cubic PdCaF6 (Fm-3m, cubic), +1% (111) biaxial strain / r2SCAN / lattice parameter a: 8.296 Å / crystallographic density D_x: 3.031 g/cm^3 / mean distance to the closest neighbouring atom: 1.949 Å / shortest F nearest-neighbour distance: 1.907 Å / d_max from F to its first coordination shell: 1.907 Å / out-of-plane strain normal to (111): -1.555 % [lab value: unstrained PdCaF6 (LiSbF6 type, R-3): density 3.8 g/cm³ (direct density measurement)]
MgAgCl3 (P-31m) / r2SCAN / lattice parameter a: 6.623 Å / unit-cell parameter c: 6.102 Å / crystallographic density D_x: 3.418 g/cm^3 / mean distance to the closest neighbouring atom: 2.500 Å / shortest Cl nearest-neighbour distance: 2.494 Å / d_max from Cl to its first coordination shell: 2.521 Å
rhombohedral Mn (R-3m, rhombohedral), under an applied pressure of 10 GPa / r2SCAN / lattice parameter a: 2.433 Å / unit-cell parameter c: 17.75 Å / crystallographic density D_x: 9.025 g/cm^3 / mean distance to the closest neighbouring atom: 2.419 Å / shortest Mn nearest-neighbour distance: 2.419 Å / d_max from Mn to its first coordination shell: 2.433 Å [lab value: Mn (alpha, I-43m) at ambient pressure: density 7.44 g/cm³ (293 K)]
tetragonal Ti3ZrN4 (I4/mmm, tetragonal) / r2SCAN / lattice parameter a: 4.349 Å / unit-cell parameter c: 8.644 Å / crystallographic density D_x: 5.908 g/cm^3 / mean distance to the closest neighbouring atom: 2.142 Å